DFT results

crystal; symmetry; theory; result
Sm3Y2Pt2Pb; Cmcm; r2SCAN meta-GGA; "crystal density 9.51 g/cc; E_compound − E_competing phases 93 meV atom⁻¹; density of states at the Fermi energy 0.87 per eV per atom"
PdTeO4; Cmmm; r2SCAN meta-GGA; E_f -0.7 eV atom⁻¹
ReB2-type ruthenium diboride(10-10) surface; -; PET-MAD; adsorption energy of intact H2 from a machine-learned potential, with geometries optimized by the same potential -0.60 eV
ScZrW2MoC5; Pm; DFT-LDA; compression modulus 322 GPa
NaCuReCl6; P21; r²SCAN+rVV10; V/N 23 Å3/atom
Ca4Ga7AlO16; Pmn21; r2SCAN meta-GGA; V/N 10 Å3/atom
FeNiAl2(331) surface; Fm-3m; r2SCAN meta-GGA; surface energy per unit area 2.2 J/m²
CuGaTeSe(302) surface; I212121; r²SCAN+rVV10; surface energy per unit area 0.6 J/m²